{"formula": "GaAl3BSb5", "sg": "#160", "xc": "r2SCAN+SOC", "remark": "doubtful: it includes the strain energy of another functional's geometry", "formation energy [eV per atom]": -0.03}
{"formula": "LiScNiSi", "sg": "#216", "case": "(001) plane strained biaxially by -1.2%", "xc": "BLYP", "energy relative to the unstrained cell [meV/atom]": 2.194, "mean in-plane stress, positive in tension [GPa]": -2.238}
{"formula": "BaPtSe6", "sg": "P-1", "xc": "DFT-PBEsol", "formation energy [eV per atom]": -0.53}
{"formula": "NiAs-type AlAs", "sg": "#194", "case": "under uniaxial strain of -1% in the [0001] direction", "xc": "SCAN", "density of states within about 0.2 eV of the Fermi level [states/eV per atom]": 0.137, "energy relative to the unstrained cell [meV/atom]": 0.559, "uniaxial stress, positive in tension [GPa]": -1.589}
{"formula": "Cu6InSn", "sg": "Fm-3m", "xc": "rev-vdW-DF2", "computed band gap [eV]": 0.00}
{"formula": "SnGeSTe", "sg": "R3m", "case": "+0.8% biaxial strain in the (0001) plane", "xc": "mTASK", "computed smallest direct gap [eV]": 0.513}
{"formula": "Ti2SiSb3", "sg": "P-4m2", "xc": "DFT-r2SCAN", "resistivity times mean free path, ρλ (along c) [10⁻¹⁶ Ω m²]": 101.4}
{"formula": "Nb3Mo5", "sg": "#115", "xc": "DFT-PBEsol", "lowest optical phonon at the zone centre (negative if imaginary) [cm⁻¹]": 145.1, "resistivity from phonons at 300 K (in the basal plane) [μΩ cm]": 5.111, "resistivity from phonons at 300 K (along c) [μΩ cm]": 4.938, "electron-phonon coupling constant λ": 0.292, "electrons' mean free path at 300 K [nm]": 15.10}
{"formula": "BaAgP", "sg": "P63/mmc", "xc": "DFT-PBEsol", "remark": "without LO-TO splitting", "highest zone-center phonon [cm⁻¹]": 233}
{"formula": "Mo3AlGa2Sb3", "sg": "#42", "xc": "WC", "density of states within about 0.2 eV of the Fermi level [states/eV per atom]": 0.163}
{"formula": "Mg2Zn3O5", "sg": "#8", "xc": "MACE-MPA-0 (machine-learned potential)", "bulk modulus [GPa]": 124}
{"formula": "W4Mo", "sg": "C2/m", "xc": "DFT-r2SCAN", "mean distance from the W site to its 14 nearest neighbours [Å]": 2.923}
{"formula": "CsVCl6", "sg": "#12", "xc": "DFT-r2SCAN", "remark": "without LO-TO splitting", "highest zone-center phonon [cm⁻¹]": 347}
{"formula": "Au2AgIn", "sg": "#119", "xc": "SevenNet-0 (machine-learned potential)", "formation energy [eV per atom]": -0.14}
{"formula": "Sn5S2SeTe2", "sg": "C2/m", "xc": "SOGGA", "remark": "doubtful: it includes the strain energy of another functional's geometry", "formation energy [eV per atom]": -0.36}
{"formula": "Y3Au3Ag3Al2Ga", "sg": "#44", "xc": "DFT-r2SCAN", "density [g/cm³]": 9.226, "mean distance to the nearest neighbour [Å]": 2.869, "lattice constant a [Å]": 4.771, "lattice constant b [Å]": 14.39, "lattice constant c [Å]": 6.840, "mean distance from Al to its 8 nearest neighbours [Å]": 2.886}
{"formula": "Ta2NbAu", "sg": "P4/mmm", "xc": "DFT-PBEsol", "remark": "without LO-TO splitting", "highest zone-center phonon [cm⁻¹]": 231}
{"formula": "Bi4Se4IBr2Cl", "sg": "#8", "xc": "rVV10", "electron effective mass [electron masses]": 0.24}
{"formula": "Ti2ZnN", "sg": "#166", "xc": "PET-OMat-S (machine-learned potential)", "elastic constant C44 [GPa]": 75.58, "Poisson's ratio (Hill average)": 0.229, "longitudinal speed of sound in a polycrystal [km/s]": 6.499, "transverse speed of sound in a polycrystal [km/s]": 3.854, "elastic Debye temperature [K]": 538.0}
{"formula": "NaIn2I3", "sg": "#71", "case": "(010) plane strained biaxially by -3%", "xc": "SCAN+rVV10", "energy relative to the unstrained cell [meV/atom]": 11.31, "mean in-plane stress, positive in tension [GPa]": -1.797}
{"formula": "RbK2LuBr6", "sg": "#146", "xc": "DFT-PBEsol", "remark": "without LO-TO splitting", "highest zone-center phonon [cm⁻¹]": 164}
{"formula": "KNaLi2S2", "sg": "#99", "xc": "WC", "volume [Å³ per atom]": 19.6}
{"formula": "Mg2WPt3", "sg": "#123", "xc": "DFT-r2SCAN", "resistivity times mean free path, ρλ (along c) [10⁻¹⁶ Ω m²]": 18.24}
{"formula": "CeFeGe3", "sg": "#107", "case": "under uniaxial strain of -1% in the [001] direction", "xc": "DFT-PBEsol", "remark": "doubtful: the average over energy may be far from the value at the Fermi level itself, and can even change the other way", "density of states within about 0.2 eV of the Fermi level [states/eV per atom]": 1.084}